Computed values

Zn4SSe3 (P-43m), at 2 GPa by mBJ -> calculated band gap 3.06 eV
W4Ni3 (P6/mmm, No. 191) by PBEsol+DMFT -> calculated band gap 0.00 eV
Ba2TlVO6 (I4/m, No. 87) by HSE06 hybrid DFT (remark: doubtful) -> atomic volume 13.8 Å3/atom
Sr2IrBiO6 (P-1, No. 2) by DFT (PBEsol) (remark: not the ground state) -> incompressibility 129 GPa
InGaS2 (R3m, No. 160), under uniaxial strain of +1% in the [0001] direction by PET-OMat-S+D3(BJ) (machine-learned potential) -> atomic volume 23.9 Å3/atom
chalcopyrite GaAlN2, (001) plane strained biaxially by -2.25%, remaining dimensions unchanged by DFT-LDA -> calculated Eg (direct) 3.426 eV
CdZn3Te4 (Pm, No. 6), with the lattice vectors of MgZn3Te4 by r2SCAN meta-GGA (remark: without LO-TO splitting) -> highest Γ-point phonon frequency 185 1/cm
Bi7SbO12 (P1) by r²SCAN+D3(BJ) (remark: doubtful: it includes the strain energy of another functional's geometry) -> formation enthalpy -1.32 eV/atom
Co2ZrGe2 (I4/mmm, No. 139) by DFT-LDA -> calculated band gap 0.00 eV
MgAuO2 (C2/m) by DFT (PBEsol) -> electron effective mass 0.25 mₑ
Ga2GeTe (I-42d, No. 122) by r2SCAN meta-GGA -> atomic volume 26.5 Å3/atom
YCO3F (P-62m, No. 189) by r²SCANh -> calculated band gap 6.30 eV